{"formula": "PrSmBr5", "sg": "P2_1/m, monoclinic", "xc": "r2SCAN+rVV10 shifted to the HSE06 gap", "refractive index at 589 nm (along a)": 1.89, "refractive index at 589 nm (along c)": 2.20, "refractive index at 589 nm (along b)": 2.55}
{"formula": "CsAu2As", "sg": "Cmcm, orthorhombic", "xc": "r2SCAN+rVV10 shifted to the HSE06 gap", "refractive index at 589 nm (along a)": 4.21, "refractive index at 589 nm (along b)": 2.67, "refractive index at 589 nm (along c)": 2.87}
{"formula": "(NH4)2FeF5·H2O", "sg": "Pbcn, orthorhombic", "xc": "r2SCAN+U+rVV10 shifted to the HSE06 gap", "refractive index at 589 nm (along a)": 1.45, "refractive index at 589 nm (along b)": 1.46, "refractive index at 589 nm (along c)": 1.49}
{"formula": "KNaRhCl6", "sg": "P312, trigonal", "xc": "r2SCAN+rVV10 shifted to the HSE06 gap", "refractive index at 589 nm (across c)": 2.07, "refractive index at 589 nm (along c)": 3.50}
{"formula": "RbTlCu2I4", "sg": "I222, orthorhombic", "xc": "r2SCAN shifted to the HSE06 gap+SOC", "refractive index at 589 nm (along a)": 2.27, "refractive index at 589 nm (along b)": 2.21, "refractive index at 589 nm (along c)": 2.21}
{"formula": "Cu3Mn2O8", "sg": "P-1", "xc": "r2SCAN+U shifted to the HSE06 gap", "refractive index at 589 nm (at 53° from b)": 2.59, "refractive index at 589 nm (at 35° from c)": 2.75, "refractive index at 589 nm (at 35° from a)": 3.15}
{"formula": "Cs3Dy2ScTe6", "sg": "C2/m", "xc": "r2SCAN+rVV10 shifted to the HSE06 gap", "refractive index at 589 nm (perpendicular to the ab plane)": 2.65, "refractive index at 589 nm (along b)": 2.92, "refractive index at 589 nm (along a)": 2.92}
{"formula": "C18H20O2", "sg": "P-1, triclinic", "xc": "r2SCAN+rVV10 shifted to the HSE06 gap", "refractive index at 589 nm (perpendicular to the ab plane)": 1.73, "refractive index at 589 nm (at 42° from a)": 1.76, "refractive index at 589 nm (at 29° from b)": 1.88}
{"formula": "ZnSc2F8", "sg": "C2/m", "xc": "r2SCAN shifted to the HSE06 gap", "refractive index at 589 nm (at 26° from c)": 1.51, "refractive index at 589 nm (along b)": 1.52, "refractive index at 589 nm (at 12° from a)": 1.56}
{"formula": "Sn2P2S6", "sg": "Pc", "xc": "r2SCAN shifted to the HSE06 gap", "refractive index at 589 nm (along b)": 2.77, "refractive index at 589 nm (at 10° from c)": 2.79, "refractive index at 589 nm (nearly perpendicular to the bc plane)": 2.89, "expt.": "refractive index = 2.8 (single crystal, at 1313 nm)"}
{"formula": "Sr2TbInS5", "sg": "Cmc2_1, orthorhombic", "xc": "r2SCAN shifted to the HSE06 gap", "refractive index at 589 nm (along a)": 2.47, "refractive index at 589 nm (along b)": 2.46, "refractive index at 589 nm (along c)": 2.48}
{"formula": "CaH4As2O8", "sg": "P-1", "xc": "r2SCAN shifted to the HSE06 gap", "refractive index at 589 nm (at 38° from b)": 1.64, "refractive index at 589 nm (at 22° from a)": 1.68, "refractive index at 589 nm (at 52° from c)": 1.69}
{"formula": "NaCdPO4", "sg": "Pnma, orthorhombic", "xc": "r2SCAN shifted to the HSE06 gap", "refractive index at 589 nm (along a)": 1.67, "refractive index at 589 nm (along b)": 1.67, "refractive index at 589 nm (along c)": 1.65}
{"formula": "Ca(SH)Cl", "sg": "C2/m, monoclinic", "xc": "r2SCAN+rVV10 shifted to the HSE06 gap", "refractive index at 589 nm (perpendicular to the bc plane)": 1.76, "refractive index at 589 nm (along b)": 1.77, "refractive index at 589 nm (along c)": 1.77}
{"formula": "Ba2LaAg5O6", "sg": "C2/m, monoclinic", "xc": "r2SCAN shifted to the HSE06 gap", "refractive index at 589 nm (along b)": 2.41, "refractive index at 589 nm (at 47° from a)": 2.55, "refractive index at 589 nm (at 33° from c)": 2.81}
{"formula": "KHg2MnBr8", "sg": "P-1, triclinic", "xc": "r2SCAN+U+rVV10 shifted to the HSE06 gap", "refractive index at 589 nm (at 38° from b)": 1.91, "refractive index at 589 nm (at 49° from c)": 1.95, "refractive index at 589 nm (at 44° from a)": 2.54}
{"formula": "NaLaTeS", "sg": "R-3m, rhombohedral", "xc": "r2SCAN+rVV10 shifted to the HSE06 gap", "refractive index at 589 nm (across c)": 2.51, "refractive index at 589 nm (along c)": 2.50}
{"formula": "C4H17MnN3O10S", "sg": "P-1", "xc": "r2SCAN+U+rVV10 shifted to the HSE06 gap", "refractive index at 589 nm (at 9° from a)": 1.50, "refractive index at 589 nm (at 25° from b)": 1.63, "refractive index at 589 nm (at 31° from c)": 1.71}
{"formula": "Ba3ZnW2O9", "sg": "C2, monoclinic", "xc": "r2SCAN+U shifted to the HSE06 gap", "refractive index at 589 nm (along b)": 1.67, "refractive index at 589 nm (at 39° from c)": 1.73, "refractive index at 589 nm (at 38° from a)": 2.43}
{"formula": "Nb2Se9", "sg": "P-1", "xc": "r2SCAN+rVV10 shifted to the HSE06 gap", "refractive index at 589 nm (at 21° from b)": 3.18, "refractive index at 589 nm (at 32° from c)": 3.31, "refractive index at 589 nm (at 7° from a)": 4.45}
{"formula": "MgGeN2", "sg": "I-42d, tetragonal", "xc": "r2SCAN shifted to the HSE06 gap", "refractive index at 589 nm (across c)": 2.15, "refractive index at 589 nm (along c)": 2.20}
{"formula": "C16H22CdN4O8", "sg": "P-1, triclinic", "xc": "r2SCAN+rVV10 shifted to the HSE06 gap", "refractive index at 589 nm (at 9° from a)": 1.60, "refractive index at 589 nm (nearly perpendicular to the ab plane)": 1.73, "refractive index at 589 nm (at 23° from b)": 2.15}
{"formula": "KInZrCl6", "sg": "P-31c, trigonal", "xc": "r2SCAN+rVV10 shifted to the HSE06 gap", "refractive index at 589 nm (across c)": 1.96, "refractive index at 589 nm (along c)": 1.94}
{"formula": "CsZrBS4", "sg": "P2_1/m, monoclinic", "xc": "r2SCAN shifted to the HSE06 gap", "refractive index at 589 nm (nearly perpendicular to the ab plane)": 2.44, "refractive index at 589 nm (at 8° from a)": 2.69, "refractive index at 589 nm (along b)": 2.72}